Computed values

At the r2SCAN+rVV10 level, Hf2NiSi2 (space group C2/m, #12) (remark: doubtful: the average over energy may be far from the value at the Fermi level itself, and can even change the other way) shows a density of states within about 0.4 eV of the Fermi level of 0.462 states/eV per atom.
According to DFT-HSE06, Pd4Ni4Pt (space group I4/mmm, #139) has a density of states within about 0.4 eV of the Fermi level of 0.445 states/eV per atom, a spin polarisation near the Fermi level of -49.69 %, a largest spin moment on one atom of 1.217 μB and an energy of mixing from Pd4Ni5 and Pd4Pt5 in the I4/mmm structure of -38.62 meV/atom.
At the r2SCAN+rVV10 level, a Nb dopant on a Sc site (14-fold site) in Mg5Sc3 (space group Cmmm, #65) (1 in 12) shows a density of states within about 0.4 eV of the Fermi level of 0.772 states/eV per atom.
At the DFT-PBEsol level, a C dopant on an O site (site 3 of 4) in BaNb7O9 (space group P4/mmm, #123) (5.56% C) shows a density of states within about 0.4 eV of the Fermi level of 0.266 states/eV per atom.
At the DFT-r2SCAN level, a neutral Re vacancy (6-fold site) in Re3P4 (space group P-1) (35-atom cell) shows a density of states within about 0.4 eV of the Fermi level of 0.335 states/eV per atom.
According to DFT-PBEsol, Cu substituting for Si in PtAl4Si (space group P4/mmm) (1 in 4) has a density of states within about 0.4 eV of the Fermi level of 0.269 states/eV per atom.
According to DFT-PBEsol, Ba7Al10 (space group R-3m, #166) has a density of states within about 0.4 eV of the Fermi level of 0.503 states/eV per atom.
According to BEEF-vdW, CrNi5 (space group P-62m, #189) has a density of states within about 0.4 eV of the Fermi level of 1.643 states/eV per atom, a spin polarisation near the Fermi level of 19.39 % and a largest spin moment on one atom of 1.419 μB.
According to PBEsol+D3(BJ)-ATM, a neutral Np vacancy defect (site 1 of 2) in NpPt3 (space group P6_3/mmc, #194) (32-atom cell) has a density of states within about 0.4 eV of the Fermi level of 1.896 states/eV per atom, a spin polarisation near the Fermi level of 83.63 %, a net spin moment of the cell of 19.23 μB and a largest spin moment on one atom of 2.921 μB.
At the DFT-HSE06 level, a Sn dopant on an Al site in Pt2Al (space group Pnma, #62) (1 in 8) shows a density of states within about 0.4 eV of the Fermi level of 0.271 states/eV per atom.
At the DFT-HSE06 level, a neutral Rh antisite on the Au site (5-fold site) in La2RhAu3Zn4 (space group P-4m2, #115) (30-atom cell) shows a density of states within about 0.4 eV of the Fermi level of 0.467 states/eV per atom.
According to DFT-HSE06, NbW3Al2N6 (space group P1, #1) has a density of states within about 0.4 eV of the Fermi level of 0.279 states/eV per atom.